{"compound": "substitutional B on the C sublattice with added H, close to the interface of SiO2 on 4H-SiC(11-20)", "system": "2.2 Å into the 4H-SiC from interface 1", "method": "HSE06", "remark": "one site in one model; the passivant doesn't stay bonded at the defect; its depth differs with its charge", "M_tot (spin) for charge state +4 [μB]": 0.00}
{"compound": "N-vacancy–2H complex near the interface of an Al2O3 overlayer on GaN(0001)", "system": "1.5 Å into the GaN from interface 1, the Ga face, (0001), of GaN against Al2O3", "method": "HSE06", "remark": "one site in one model", "M_tot (spin) for charge state +1 [μB]": 0.00}
{"compound": "Al2O3/In0.5Ga0.5As(110) with As_Ga near the interface", "system": "9.1 Å into the In0.5Ga0.5As from interface 2, the lower (110) face of In0.5Ga0.5As against Al2O3, at a site bonded to 4 As", "method": "HSE06", "remark": "one site in one model", "M_tot (spin) for charge state +2 [μB]": 0.00, "closest-neighbor bond length of the As atom, to another As, charge state +2 [Å]": 2.468, "partial charge of the arsenic atom from intrinsic atomic orbitals, charge state +2 [e]": 0.33}
{"compound": "interstitial O near the interface of SiO2 on Si(111)", "system": "2.8 Å into the Si from interface 1, bonded to 2 Si at charge 0", "method": "HSE06", "remark": "one site in one model", "M_tot (spin) for charge state 0 [μB]": 0.00, "nearest-neighbour distance of the O atom (O–Si), q = 0 [Å]": 1.619, "partial charge of the oxygen atom from intrinsic atomic orbitals, charge state 0 [e]": -0.92}
{"compound": "near-interface V_O–H defect in the o-HfO2(100)/a-SiO2 stack", "system": "0.3 Å into the orthorhombic HfO2 from interface 1", "method": "HSE06", "remark": "one site in one model; the passivant doesn't stay bonded at the defect; its depth differs with its charge", "M_tot (spin) for charge state +3 [μB]": 0.00, "nearest-neighbour distance of the H atom (H–O), q = +3 [Å]": 0.965, "partial charge of the hydrogen atom from intrinsic atomic orbitals, charge state +3 [e]": 0.42}